Simulation summary

Task: estimate the SCAN result for In₅GaP₆ in #156.
Answer: hole effective mass mh* harmonically averaged over directions 0.176 m0

Task: estimate the WC result for Cs₂CaSnBr₆ in #123 (at 2 GPa).
Answer: computed bandgap 0.93 eV

Task: estimate the PBEsol result for fluorite-type cobalt disilicide in #225 (-3% biaxial strain in the (001) plane, other dimensions held) (remark: without LO-TO splitting).
Answer: maximum zone-center phonon frequency (no LO-TO splitting) 395 cm^-1

Task: estimate the SCAN result for SnGe₂O₆ in #21 (at 8 GPa).
Answer: computed smallest direct gap 2.443 eV

Task: estimate the r2SCAN result for spinel cadmium aluminum selenide (on the lattice of CdCr2Se4).
Answer: Voigt–Reuss–Hill shear modulus 29.24 GPa, E_VRH 77.80 GPa, single-crystal elastic constant C11 95.06 GPa, single-crystal elastic constant C12 67.05 GPa and single-crystal elastic constant C44 47.64 GPa

Task: estimate the PBEsol result for NaInTe₂ in #140 (at 0.5 GPa).
Answer: CBM effective mass 0.21 m0

Q: What does PBEsol give for InGa2Al3P6 in Cm (+1.6% uniaxial strain along [001])?
A: The distance from P to its farthest first-shell neighbor is 2.534 Å and the mean transverse normal strain is -0.522 %.

Task: estimate the HSEsol result for Nb₂TaVO₈ in #35 (remark: not the ground state).
Answer: largest on-site spin moment 1.822 Bohr magnetons